First-principles data

Q: What does DFT-LDA give for WRu2B5 [No. 156]?
A: The inverse absorption coefficient α⁻¹ at 30.4 nm from time-dependent density functional theory is 22.8 nm, the inverse absorption coefficient α⁻¹ at 58.4 nm from time-dependent density functional theory is 5.6 nm, the TDDFT reflectance at 30.4 nm is 0.99 % and the TDDFT reflectance at 58.4 nm is 39.1 %.